Formula  System  Method  Remark  Result
non-crystalline In-Ga oxide of metal composition In:Ga = 2:1  O atom (bonded to 1 In and 2 Ga; 3.84 Å from the defect) at an O vacancy (charge +2; the missing O was bonded to 2 In and 1 Ga; nearest metals Ga at 2.6 Å, In at 2.6 Å, In at 2.8 Å, In at 3.2 Å and In at 3.4 Å)  LAK on r²SCAN geometries  such values missed their lab check; a learned potential made the glass; includes a lasting rearrangement of the glass  oxygen-17 quadrupolar coupling C_Q -2.92 MHz
amorphous Ga-Zn oxide (Ga:Zn = 1:5)  O atom (bonded to 4 Zn; 2.93 Å from the defect) at an O vacancy holding two H (charge 0; as two H on metals; the missing O was bonded to 4 Zn; nearest metals Zn at 1.6 Å, Zn at 2.1 Å, Zn at 2.1 Å, Zn at 2.7 Å and Zn at 3.5 Å)  LAK on r²SCAN geometries  such values missed their lab check; a learned potential made the glass; includes a lasting rearrangement of the glass  oxygen-17 quadrupolar coupling C_Q -2.07 MHz
a-InGaZnO (In:Ga:Zn = 4:1:1)  O atom (bonded to 4 In; 3.12 Å from the defect) at interstitial H (charge -1; as a hydroxyl; nearest metals Zn at 2.4 Å, In at 2.5 Å, Zn at 2.7 Å, In at 2.8 Å and In at 3.0 Å)  HSE06 on r²SCAN geometries  such values missed their lab check; a learned potential made the glass; it may ionize in a larger cell; metals trap two of the electrons, and in HSE06 such forms are almost never as stable as charge +1; the sign means little, as η is near 1  oxygen-17 quadrupolar coupling C_Q 1.93 MHz
non-crystalline In-Ga oxide of metal composition In:Ga = 3:1  O atom (bonded to 2 In and 1 Ga; to 3 In and 1 Ga without the defect; 2.52 Å from the defect) at an O vacancy with one H 3.7 Å away (charge -1; as H on metal; the missing O was bonded to 2 In and 1 Ga; the metals nearest to the vacant site are In at 2.0 Å, In at 2.0 Å, In at 3.4 Å, In at 3.4 Å and In at 3.5 Å)  LAK on r²SCAN geometries  such values missed their lab check; a learned potential made the glass; metals trap two of the electrons, and in HSE06 such forms are almost never as stable as charge +1  oxygen-17 quadrupolar coupling C_Q 3.24 MHz
non-crystalline In-Ga oxide of metal composition In:Ga = 1:2  O atom (bonded to 1 In and 2 Ga; 3.76 Å from the defect) at an O vacancy holding one H (charge -1; as H on metal; the missing O was bonded to 2 In and 2 Ga; nearest metals In at 1.8 Å, Ga at 2.0 Å, In at 2.1 Å, Ga at 2.5 Å and Ga at 3.7 Å)  HSE06 on r²SCAN geometries  such values missed their lab check; a learned potential made the glass; metals trap two of the electrons, and in HSE06 such forms are almost never as stable as charge +1  oxygen-17 quadrupolar coupling C_Q 5.46 MHz
amorphous In-Ga oxide (In:Ga = 1:5)  O atom (bonded to 1 In and 3 Ga at 1.90 to 2.20 Å), defect-free, quenched sample 7  HSE06 on r²SCAN geometries  such values missed their lab check; a learned potential made the glass  oxygen-17 quadrupolar coupling C_Q 3.24 MHz
non-crystalline In-Zn oxide of metal composition In:Zn = 1:1  O atom (bonded to 2 In and 1 Zn; 1.52 Å from the defect) at interstitial H (charge +1; as a hydroxyl; nearest metals Zn at 2.5 Å, In at 2.6 Å, In at 2.6 Å, In at 2.7 Å and In at 3.1 Å)  LAK on r²SCAN geometries  such values missed their lab check; a learned potential made the glass; includes a lasting rearrangement of the glass  oxygen-17 quadrupolar coupling C_Q 2.74 MHz
a-InGaZnO (In:Ga:Zn = 3:2:1)  O atom (bonded to 1 In and 2 Ga; 3.37 Å from the defect) at an O vacancy (charge 0; the missing O was bonded to 2 In, 1 Ga and 1 Zn; nearest metals Zn at 1.5 Å, Ga at 1.7 Å, In at 2.2 Å, In at 2.7 Å and In at 3.2 Å)  HSE06 on r²SCAN geometries  such values missed their lab check; a learned potential made the glass  oxygen-17 quadrupolar coupling C_Q 6.19 MHz
a-InGaZnO (In:Ga:Zn = 1:2:1)  O atom (bonded to 2 Ga and 1 Zn; 3.28 Å from the defect) at an O vacancy with one H 3.3 Å away (charge -1; as H on metal; the missing O was bonded to 2 Ga and 1 Zn; the metals nearest to the vacant site are In at 1.5 Å, Ga at 1.8 Å, Zn at 2.1 Å, In at 3.2 Å and Ga at 3.3 Å)  r²SCAN  such values missed their lab check; a learned potential made the glass; metals trap two of the electrons, and in HSE06 such forms are almost never as stable as charge +1  oxygen-17 quadrupolar coupling C_Q 5.66 MHz; EFG asymmetry parameter η 0.57
non-crystalline Ga-Zn oxide of metal composition Ga:Zn = 5:1  O atom (of a hydroxyl; neighbours Ga at 1.99 Å (which has 5 O), Zn at 2.09 Å (5 O); H at 0.974 Å; 0.97 Å from the defect) at interstitial H (charge -1; as a hydroxyl; nearest metals Ga at 2.5 Å, Ga at 2.5 Å, Ga at 2.5 Å, Zn at 2.6 Å and Ga at 3.2 Å)  r²SCAN  such values missed their lab check; a learned potential made the glass; metals trap two of the electrons  oxygen-17 quadrupolar coupling C_Q -5.89 MHz; EFG asymmetry parameter η 0.72
amorphous In-Zn oxide (In:Zn = 2:1)  O atom (bonded to 3 In and 1 Zn at 2.06 to 2.37 Å), defect-free, quenched sample 6  HSE06 on r²SCAN geometries  such values missed their lab check; a learned potential made the glass  oxygen-17 quadrupolar coupling C_Q 2.63 MHz
non-crystalline In-Zn oxide of metal composition In:Zn = 1:3  O atom (bonded to 1 In and 3 Zn; 3.44 Å from the defect) at interstitial H (charge -1; as a hydroxyl; nearest metals Zn at 2.3 Å, Zn at 2.4 Å, Zn at 2.5 Å, Zn at 2.5 Å and Zn at 2.5 Å)  r²SCAN  such values missed their lab check; a learned potential made the glass; it may ionize in a larger cell; metals trap two of the electrons, and in HSE06 such forms are almost never as stable as charge +1  oxygen-17 quadrupolar coupling C_Q -3.78 MHz; EFG asymmetry parameter η 0.49
a-InGaZnO (In:Ga:Zn = 5:1:6)  O atom (bonded to 2 In and 1 Zn; 3.57 Å from the defect) at an O vacancy (charge +2; the missing O was bonded to 1 In and 3 Zn; nearest metals Zn at 2.2 Å, In at 2.3 Å, Zn at 2.3 Å, Zn at 2.9 Å and Zn at 3.7 Å)  HSE06 on r²SCAN geometries  such values missed their lab check; a learned potential made the glass; includes a lasting rearrangement of the glass  oxygen-17 quadrupolar coupling C_Q 4.53 MHz
a-InGaZnO (In:Ga:Zn = 3:1:1)  O atom (bonded to 2 In and 2 Zn at 1.99 to 2.18 Å), sample 6, generated by quenching, no defect introduced  r²SCAN  such values missed their lab check; a learned potential made the glass  oxygen-17 quadrupolar coupling C_Q -1.95 MHz; EFG asymmetry parameter η 0.70
amorphous In-Ga-Zn oxide (In:Ga:Zn = 1:4:1)  O atom (bonded to 3 Ga; 2.78 Å from the defect) at interstitial H (charge +1; as a hydroxyl; nearest metals Ga at 2.3 Å, Ga at 2.4 Å, Ga at 2.7 Å, Ga at 3.0 Å and Ga at 3.0 Å)  LAK on r²SCAN geometries  such values missed their lab check; a learned potential made the glass  oxygen-17 quadrupolar coupling C_Q 4.07 MHz
non-crystalline Ga-Zn oxide of metal composition Ga:Zn = 2:1  O atom (bonded to 1 Ga and 2 Zn; 2.77 Å from the defect) at an O vacancy with one H 3.5 Å away (charge -1; as H on metal; the missing O was bonded to 2 Ga and 1 Zn; the metals nearest to the vacant site are Ga at 1.3 Å, Ga at 1.8 Å, Zn at 2.1 Å, Ga at 3.2 Å and Ga at 3.5 Å)  HSE06 on r²SCAN geometries  such values missed their lab check; a learned potential made the glass; metals trap two of the electrons  oxygen-17 quadrupolar coupling C_Q 6.95 MHz